At the PBE0-D3(BJ)/SMD//B3LYP-D4 level, the aqueous cleavage of the Ga-O bond of Ga(OH)2(H2O)-OSn(OH)3 (a cluster model of an oxide of In, Ga, Zn or Sn, such as IGZO or ITO) by F⁻ (3 further explicit waters, etchant at 1 mol/L, a path on which the metal first binds the new group) (remark: this method missed its lab check; includes the metal's uptake of water; the metal may hold too few waters; forms with a further bridge, which can be much lower, were left out) shows a Gibbs energy of the reactant complex relative to the separated reactants (25 °C) of -57.0 kJ/mol, a Gibbs energy of the first transition state relative to the separated reactants (Ga-F forms and H transfer, 25 °C) of -35.9 kJ/mol, a Gibbs energy of the intermediate relative to the separated reactants (with the bond whole and a new group other than water on the metal, 25 °C) of -63.7 kJ/mol, a Gibbs energy of the second transition state relative to the separated reactants (Ga-O breaks, 25 °C) of -47.3 kJ/mol and a Gibbs energy of the product complex relative to the separated reactants (25 °C) of -51.9 kJ/mol. At the PBE0-D3(BJ)/SMD//B3LYP-D4 level, Si–O bond cleavage in Si(OSiH3)(OH)2-OSiH3 (a cluster model of SiO2) by H3PO4 together with H3O⁺ in aqueous solution (3 extra explicit H2O, [preassociated etchant] = 1 M, associative mechanism) (remark: this method missed its lab check) shows a Gibbs energy of the reactant complex relative to the separated reactants (25 °C) of 12.8 kJ/mol, a Gibbs energy of the first transition state relative to the separated reactants (Si-O forms, 25 °C) of 63.3 kJ/mol, a Gibbs energy of the first intermediate relative to the separated reactants (adduct, 25 °C) of 51.0 kJ/mol, a Gibbs energy of the second transition state relative to the separated reactants (H transfer, 25 °C) of 58.5 kJ/mol, a Gibbs energy of the second intermediate relative to the separated reactants (adduct, 25 °C) of 61.0 kJ/mol and a Gibbs energy of the product complex relative to the separated reactants (25 °C) of 28.2 kJ/mol. According to PBE0-D3(BJ)/SMD//B3LYP-D4, the aqueous cleavage of the Si-Si bond of SiH2(OH)-SiH2OH (a cluster model of silicon) by water (3 further explicit waters, in pure water, associative path) (remark: this method missed its lab check) has a Gibbs energy of the reactant complex relative to the separated reactants (25 °C) of 1.7 kJ/mol, a Gibbs energy of the first intermediate relative to the separated reactants (adduct, 25 °C) of 85.6 kJ/mol, a Gibbs energy of the second transition state relative to the separated reactants (Si-Si breaks, 25 °C) of 106.7 kJ/mol, a Gibbs energy of the second intermediate relative to the separated reactants (with the bond broken and a new group on the center, 25 °C) of 74.5 kJ/mol, a Gibbs energy of the third transition state relative to the separated reactants (3 H transfers, 25 °C) of 68.3 kJ/mol and a Gibbs energy of the product complex relative to the separated reactants (25 °C) of -89.9 kJ/mol. According to PBE0-D3(BJ)/SMD//B3LYP-D4, the aqueous oxidation of the Ge-Ge bond of GeH3-GeH3 (a cluster model of germanium) by HO2⁻ (3 additional explicit water molecules, 1 M etchant, single-step oxidation) (remark: this method missed its lab check) has a Gibbs energy of the reactant complex relative to the separated reactants (25 °C) of 18.4 kJ/mol, a Gibbs energy of the transition state relative to the separated reactants (2 Ge-O bonds form, Ge-Ge breaks, O-O breaks and H transfer, 25 °C) of 110.8 kJ/mol and a Gibbs energy of the product complex relative to the separated reactants (25 °C) of -315.2 kJ/mol. At the LC-ωPBE-D3(BJ)/SMD//B3LYP-D4 level, the aqueous cleavage of the Si-O bond of Si(OH)2F-OSiH3 (a cluster model of SiO2) by water (helped by acetic acid) (3 further explicit waters, etchant at 1 mol/L, associative path) (remark: this method missed its lab check) shows a Gibbs energy of the reactant complex relative to the separated reactants (25 °C) of 9.5 kJ/mol, a Gibbs energy of the first transition state relative to the separated reactants (Si-O forms, 25 °C) of 40.8 kJ/mol, a Gibbs energy of the first intermediate relative to the separated reactants (adduct, 25 °C) of 33.5 kJ/mol, a Gibbs energy of the second transition state relative to the separated reactants (2 H transfers, 25 °C) of 47.5 kJ/mol, a Gibbs energy of the second intermediate relative to the separated reactants (adduct, 25 °C) of 47.2 kJ/mol and a Gibbs energy of the third intermediate relative to the separated reactants (adduct, 25 °C) of 51.7 kJ/mol. At the LC-ωPBE-D3(BJ)/SMD//B3LYP-D4 level, the reaction in which peracetic acid oxidizes the Ge–Sn bond of the GeSn model cluster GeH2(OH)–SnH3 in water (3 additional explicit water molecules, 1 M etchant, single-step oxidation) (remark: this method missed its lab check) shows a Gibbs energy of the reactant complex relative to the separated reactants (25 °C) of 13.1 kJ/mol, a Gibbs energy of the transition state relative to the separated reactants (Ge-O forms, Sn-O forms, Ge-Sn breaks and O-O breaks, 25 °C) of 146.9 kJ/mol and a Gibbs energy of the product complex relative to the separated reactants (25 °C) of -374.5 kJ/mol. According to r²SCAN-D4/SMD//B3LYP-D4, the aqueous cleavage of the B-O bond of B(OH)2-OSi(OH)3 (a cluster model of borosilicate glass) by two HF (3 further explicit waters, etchant at 1 mol/L, its parts already together, associative path) (remark: this method missed its lab check) has a Gibbs energy of the reactant complex relative to the separated reactants (25 °C) of 10.9 kJ/mol, a Gibbs energy of the first transition state relative to the separated reactants (B-F forms and H transfer, 25 °C) of 38.5 kJ/mol, a Gibbs energy of the first intermediate relative to the separated reactants (adduct, 25 °C) of 5.1 kJ/mol, a Gibbs energy of the second transition state relative to the separated reactants (H transfer, 25 °C) of 18.6 kJ/mol, a Gibbs energy of the second intermediate relative to the separated reactants (adduct, 25 °C) of 2.8 kJ/mol and a Gibbs energy of the third transition state relative to the separated reactants (B-O breaks and 3 H transfers, 25 °C) of 35.9 kJ/mol. At the ωB97M-V/SMD//B3LYP-D4 level, the aqueous oxidation of the Si-Si bond of SiH-Si at a corner of a ten-atom cage cut from silicon and capped with H, as on a (111) face (a cluster model of silicon) by H2O2 (3 additional explicit water molecules, 1 M etchant, single-step oxidation) (remark: this method missed its lab check) shows a Gibbs energy of the reactant complex relative to the separated reactants (25 °C) of 29.7 kJ/mol, a Gibbs energy of the transition state relative to the separated reactants (2 Si-O bonds form, Si-Si breaks and O-O breaks, 25 °C) of 120.9 kJ/mol and a Gibbs energy of the product complex relative to the separated reactants (25 °C) of -438.7 kJ/mol.